Calculations on CaGeBi in Cmcm with r²SCAN+rVV10 yield a ratio of absorption cross-section to particle volume for a small sphere suspended in water at wavelengths of 400 to 700 nm of 19 μm²/μm³ and a ratio of absorption cross-section to particle volume for a small sphere suspended in water at wavelengths of 700 to 1350 nm of 5.1 μm²/μm³.
Calculations on CaMg2In in F-43m with r2SCAN yield a ratio of absorption cross-section to particle volume for a small sphere suspended in water at wavelengths of 400 to 700 nm of 12 μm²/μm³ and a ratio of absorption cross-section to particle volume for a small sphere suspended in water at wavelengths of 700 to 1350 nm of 3.2 μm²/μm³.
With r2SCAN, we obtain for Sn4CuPd3La2 in P-4m2, #115 a ratio of absorption cross-section to particle volume for a small sphere suspended in water at wavelengths of 400 to 700 nm of 22 μm²/μm³ and a ratio of absorption cross-section to particle volume for a small sphere suspended in water at wavelengths of 700 to 1350 nm of 7.8 μm²/μm³.
With r²SCAN+rVV10, we obtain for PdBaSb2 in Cmcm, #63 a ratio of absorption cross-section to particle volume for a small sphere suspended in water at wavelengths of 400 to 700 nm of 21 μm²/μm³ and a ratio of absorption cross-section to particle volume for a small sphere suspended in water at wavelengths of 700 to 1350 nm of 7.5 μm²/μm³.
Calculations on AgPd4Sr2Sb3 in P-4m2, #115 with r2SCAN yield a ratio of absorption cross-section to particle volume for a small sphere suspended in water at wavelengths of 400 to 700 nm of 27 μm²/μm³ and a ratio of absorption cross-section to particle volume for a small sphere suspended in water at wavelengths of 700 to 1350 nm of 9.4 μm²/μm³.
With r2SCAN, we obtain for Y2Ni2In3 in C2/m a ratio of absorption cross-section to particle volume for a small sphere suspended in water at wavelengths of 400 to 700 nm of 18 μm²/μm³ and a ratio of absorption cross-section to particle volume for a small sphere suspended in water at wavelengths of 700 to 1350 nm of 6.3 μm²/μm³.
With r2SCAN, we obtain for AlPdRuTi in P4mm, #99 a ratio of absorption cross-section to particle volume for a small sphere suspended in water at wavelengths of 400 to 700 nm of 9.1 μm²/μm³ and a ratio of absorption cross-section to particle volume for a small sphere suspended in water at wavelengths of 700 to 1350 nm of 4.7 μm²/μm³.
With r2SCAN, we obtain for Ga2MnSrGe in P4/mmm, #123 a ratio of absorption cross-section to particle volume for a small sphere suspended in water at wavelengths of 400 to 700 nm of 13 μm²/μm³ and a ratio of absorption cross-section to particle volume for a small sphere suspended in water at wavelengths of 700 to 1350 nm of 4.8 μm²/μm³.
Calculations on Fe4CrTa5 in P4/mmm, #123 with r2SCAN yield a ratio of absorption cross-section to particle volume for a small sphere suspended in water at wavelengths of 400 to 700 nm of 9.9 μm²/μm³ and a ratio of absorption cross-section to particle volume for a small sphere suspended in water at wavelengths of 700 to 1350 nm of 4.4 μm²/μm³.
With r2SCAN, we obtain for Ni9Zn2Ge in P4/mmm a ratio of absorption cross-section to particle volume for a small sphere suspended in water at wavelengths of 400 to 700 nm of 18 μm²/μm³ and a ratio of absorption cross-section to particle volume for a small sphere suspended in water at wavelengths of 700 to 1350 nm of 3.2 μm²/μm³.
Calculations on BiBa2Sb2 in P4/mbm, #127 with r²SCAN+rVV10 yield a ratio of absorption cross-section to particle volume for a small sphere suspended in water at wavelengths of 400 to 700 nm of 16 μm²/μm³ and a ratio of absorption cross-section to particle volume for a small sphere suspended in water at wavelengths of 700 to 1350 nm of 5.6 μm²/μm³.
With r2SCAN, we obtain for PdZrLi in P4/nmm, #129 a ratio of absorption cross-section to particle volume for a small sphere suspended in water at wavelengths of 400 to 700 nm of 16 μm²/μm³ and a ratio of absorption cross-section to particle volume for a small sphere suspended in water at wavelengths of 700 to 1350 nm of 5.5 μm²/μm³.
Calculations on AlPdRuSc in Pmmm, #47 with r2SCAN yield a ratio of absorption cross-section to particle volume for a small sphere suspended in water at wavelengths of 400 to 700 nm of 15 μm²/μm³ and a ratio of absorption cross-section to particle volume for a small sphere suspended in water at wavelengths of 700 to 1350 nm of 4.4 μm²/μm³.
With r2SCAN, we obtain for FeCr2B2 in Immm, #71 a ratio of absorption cross-section to particle volume for a small sphere suspended in water at wavelengths of 400 to 700 nm of 10 μm²/μm³ and a ratio of absorption cross-section to particle volume for a small sphere suspended in water at wavelengths of 700 to 1350 nm of 3.9 μm²/μm³.
Calculations on AuSr2GeSi2 in Fmmm, #69 with r2SCAN yield a ratio of absorption cross-section to particle volume for a small sphere suspended in water at wavelengths of 400 to 700 nm of 11 μm²/μm³ and a ratio of absorption cross-section to particle volume for a small sphere suspended in water at wavelengths of 700 to 1350 nm of 5.8 μm²/μm³.
Calculations on Ga2Cu2Ni3 in C2/m, #12 with r2SCAN yield a ratio of absorption cross-section to particle volume for a small sphere suspended in water at wavelengths of 400 to 700 nm of 22 μm²/μm³ and a ratio of absorption cross-section to particle volume for a small sphere suspended in water at wavelengths of 700 to 1350 nm of 4.6 μm²/μm³.
Calculations on GaFe6Si in P4/mmm, #123 with r2SCAN yield a ratio of absorption cross-section to particle volume for a small sphere suspended in water at wavelengths of 400 to 700 nm of 15 μm²/μm³ and a ratio of absorption cross-section to particle volume for a small sphere suspended in water at wavelengths of 700 to 1350 nm of 3.6 μm²/μm³.
With r2SCAN, we obtain for GaIn8 in I4/mmm, #139 a ratio of absorption cross-section to particle volume for a small sphere suspended in water at wavelengths of 400 to 700 nm of 3.4 μm²/μm³ and a ratio of absorption cross-section to particle volume for a small sphere suspended in water at wavelengths of 700 to 1350 nm of 1.1 μm²/μm³.
With r2SCAN, we obtain for Sn4Pt2Sr3 in C2/m, #12 a ratio of absorption cross-section to particle volume for a small sphere suspended in water at wavelengths of 400 to 700 nm of 16 μm²/μm³ and a ratio of absorption cross-section to particle volume for a small sphere suspended in water at wavelengths of 700 to 1350 nm of 3.8 μm²/μm³.
With r2SCAN, we obtain for ordered IrGe0.25Si0.75 in Pm, #6 a ratio of absorption cross-section to particle volume for a small sphere suspended in water at wavelengths of 400 to 700 nm of 7.9 μm²/μm³ and a ratio of absorption cross-section to particle volume for a small sphere suspended in water at wavelengths of 700 to 1350 nm of 7.6 μm²/μm³.
Calculations on Ca2Cu4InSn3 in P-4m2 with r2SCAN yield a ratio of absorption cross-section to particle volume for a small sphere suspended in water at wavelengths of 400 to 700 nm of 23 μm²/μm³ and a ratio of absorption cross-section to particle volume for a small sphere suspended in water at wavelengths of 700 to 1350 nm of 6.3 μm²/μm³.
Calculations on La2Cu3SnGe4 in P-4m2 with r2SCAN yield a ratio of absorption cross-section to particle volume for a small sphere suspended in water at wavelengths of 400 to 700 nm of 13 μm²/μm³ and a ratio of absorption cross-section to particle volume for a small sphere suspended in water at wavelengths of 700 to 1350 nm of 4.4 μm²/μm³.
Calculations on ScTiZn2 in P4/mmm with r2SCAN yield a ratio of absorption cross-section to particle volume for a small sphere suspended in water at wavelengths of 400 to 700 nm of 16 μm²/μm³ and a ratio of absorption cross-section to particle volume for a small sphere suspended in water at wavelengths of 700 to 1350 nm of 5.1 μm²/μm³.
With r2SCAN, we obtain for Ca2Rh4Sn3 in Cmce a ratio of absorption cross-section to particle volume for a small sphere suspended in water at wavelengths of 400 to 700 nm of 22 μm²/μm³ and a ratio of absorption cross-section to particle volume for a small sphere suspended in water at wavelengths of 700 to 1350 nm of 5.3 μm²/μm³.
With r2SCAN, we obtain for Cu2RhY2 in C2/m, #12 a ratio of absorption cross-section to particle volume for a small sphere suspended in water at wavelengths of 400 to 700 nm of 18 μm²/μm³ and a ratio of absorption cross-section to particle volume for a small sphere suspended in water at wavelengths of 700 to 1350 nm of 5.7 μm²/μm³.
With r2SCAN, we obtain for Ir2U in Fd-3m, #227 a ratio of absorption cross-section to particle volume for a small sphere suspended in water at wavelengths of 400 to 700 nm of 9.7 μm²/μm³ and a ratio of absorption cross-section to particle volume for a small sphere suspended in water at wavelengths of 700 to 1350 nm of 2.9 μm²/μm³.
With r2SCAN, we obtain for CaLaGa in Cmcm a ratio of absorption cross-section to particle volume for a small sphere suspended in water at wavelengths of 400 to 700 nm of 27 μm²/μm³ and a ratio of absorption cross-section to particle volume for a small sphere suspended in water at wavelengths of 700 to 1350 nm of 6.9 μm²/μm³.
With r2SCAN, we obtain for Ru2Ta2Zr in Cmcm, #63 a ratio of absorption cross-section to particle volume for a small sphere suspended in water at wavelengths of 400 to 700 nm of 9.0 μm²/μm³ and a ratio of absorption cross-section to particle volume for a small sphere suspended in water at wavelengths of 700 to 1350 nm of 4.5 μm²/μm³.
With r2SCAN, we obtain for YRhB4 in Pbam a ratio of absorption cross-section to particle volume for a small sphere suspended in water at wavelengths of 400 to 700 nm of 12 μm²/μm³ and a ratio of absorption cross-section to particle volume for a small sphere suspended in water at wavelengths of 700 to 1350 nm of 5.9 μm²/μm³.
Calculations on AlMo4Ti in C2/m, #12 with r2SCAN yield a ratio of absorption cross-section to particle volume for a small sphere suspended in water at wavelengths of 400 to 700 nm of 8.7 μm²/μm³ and a ratio of absorption cross-section to particle volume for a small sphere suspended in water at wavelengths of 700 to 1350 nm of 4.1 μm²/μm³.
With r2SCAN, we obtain for ScTaFe2 in P4/mmm a ratio of absorption cross-section to particle volume for a small sphere suspended in water at wavelengths of 400 to 700 nm of 9.2 μm²/μm³ and a ratio of absorption cross-section to particle volume for a small sphere suspended in water at wavelengths of 700 to 1350 nm of 4.2 μm²/μm³.
With r2SCAN, we obtain for Fe2Rh4GaAl in P4/mmm a ratio of absorption cross-section to particle volume for a small sphere suspended in water at wavelengths of 400 to 700 nm of 9.5 μm²/μm³ and a ratio of absorption cross-section to particle volume for a small sphere suspended in water at wavelengths of 700 to 1350 nm of 4.3 μm²/μm³.